First-principles data

formula; symmetry; case; method; remark; E_surf [J/m²]
VHfGe(001) surface; P4/nmm, #129; d_slab = 7.2 Å; DFT-LDA; doubtful: it includes the strain energy of another functional's geometry; 2.48
WTi4(010) surface; P2_1/m, #11; d_slab = 9.1 Å; rev-vdW-DF2; doubtful: it includes the strain energy of another functional's geometry; 2.16